{"formula": "Ga2 S2 Se2 Zn1", "sg": "P1, #1", "xc": "r²SCAN", "remark": "signs depend on the cell's orientation", "electro-optic coefficient r42 [pm/V]": -0.35, "electro-optic coefficient r11 [pm/V]": 0.35, "electro-optic coefficient r23 [pm/V]": -0.33, "electro-optic coefficient r53 [pm/V]": 0.31, "electro-optic coefficient r51 [pm/V]": 0.19, "electro-optic coefficient r13 [pm/V]": 0.18}
{"formula": "Cu2CdSnSe3S", "sg": "Cm", "case": "electrons", "xc": "r2SCAN + SOC", "remark": "The undoped crystal's own electrons and holes change the coefficient by 10 μV/K or more up to 10¹⁸ per cm³ at 300 K, up to 10¹⁹ at 600 K and up to 10¹⁹ at 900 K, and the second set's often at heavier doping and lower temperature too. Those values hang on the gap, and on giving electrons and holes the same relaxation time. r2SCAN usually makes a gap too narrow. HSE06 gives these bands a gap of 0.71 eV", "Seebeck coefficient S at T = 600 K and doping concentration 1e+18 cm⁻³ [μV/K]": -75, "Seebeck coefficient S at T = 600 K and doping concentration 1e+19 cm⁻³ [μV/K]": -96, "Seebeck coefficient S at T = 600 K and doping concentration 1e+20 cm⁻³ [μV/K]": -66}